Computed values

When the (110) surface of RuNi4 (space group I4/m) (11.9 Å film) is calculated with HSE06, the density of states within about 0.2 eV of the Fermi level is 0.703 states/eV per atom.

When the (100) face of tetragonal ScAsTe (space group P4/nmm, tetragonal) (7.8 Å thick) is calculated with PBEsol, the density of states within about 0.2 eV of the Fermi level is 0.181 states/eV per atom.

We ran HSE06 on the (11-20) surface of HfTi3As2P2 (space group P3m1) (7.1 Å film) and found that its density of states within about 0.2 eV of the Fermi level is 0.476 states/eV per atom.

We ran LDA on orthorhombic InZr4Sc (space group Cmmm, orthorhombic) and found that its density of states within about 0.2 eV of the Fermi level is 1.180 states/eV per atom.

We ran HSE06 on SmRu2Ge2 (space group I4/mmm) and found that its density of states within about 0.2 eV of the Fermi level is 0.461 states/eV per atom, its spin polarisation near the Fermi level is 11.03 % and its largest spin moment on one atom is 5.203 μB.

We ran HSE06 on the (10-10) face of hexagonal Al6Zn2Rh (space group P-62m, hexagonal) (18.4 Å thick) and found that its density of states within about 0.2 eV of the Fermi level is 0.286 states/eV per atom.

We ran LDA on the (101) surface of Hf4GeSi (space group P4/mcc) (10.2 Å film) and found that its density of states within about 0.2 eV of the Fermi level is 0.677 states/eV per atom.

We ran PBEsol on the (100) face of orthorhombic AuZr2C (space group Cmcm, orthorhombic) (4.9 Å thick) and found that its density of states within about 0.2 eV of the Fermi level is 0.736 states/eV per atom.